Computed values

tetragonal ordered MgTe0.25Se0.5S0.25 (102) (#121) was studied in r2SCAN, where its surface energy σ equals 0.51 J m⁻².

monoclinic Ca2NdFeO6 (11-3) (#7) was studied in r2SCAN, where its surface energy σ equals 1.08 J m⁻².

cubic V6GeP (210) (#200) was studied in r2SCAN, where its E_vac − E_F equals 4.19 eV.

tetragonal ordered Cd0.2Zn0.8Se (#119) was studied in r2SCAN+rVV10, where its ρ equals 5.43 g/cc, its energy relative to competing phases equals 9 meV/atom and its crystal binding energy relative to isolated atoms equals 2.96 eV per atom.

Within r2SCAN+rVV10, triclinic C3H5NS2 (#2) is found to have a ρ of 1.67 g/cc, an energy relative to competing phases of 146 meV/atom and a crystal binding energy relative to isolated atoms of 4.24 eV per atom.

Within r2SCAN, tetragonal Ta4Nb4Ru (#139) is found to have an incompressibility of 204 GPa.

Within r2SCAN+U, inverse spinel nickel ferrite (#74) is found to have a ρ of 5.34 g/cc and an energy relative to competing phases of -29 meV/atom. As measured, NiFe2O4 (spinel, Fd-3m) has a density of 5.368 g/cm³ (X-ray density, synthetic).

Within r2SCAN+U, monoclinic MnPO4·H2O (#15) is found to have a ρ of 3.13 g/cc and an energy relative to competing phases of -35 meV/atom.

Within r2SCAN, C54 titanium disilicide (131) (#70) is found to have a surface energy σ of 1.82 J m⁻².

Within r2SCAN, cubic MgWRu2 (331) (#225) is found to have an E_vac − E_F of 4.20 eV.

Within r2SCAN, tetragonal PbMgGa2N4 (102) (#121) is found to have a surface energy σ of 1.67 J m⁻².

Within HSE06, Sr2VO(AsO4)2 (Cc) is found to have a formation energy of -2.27 eV per atom.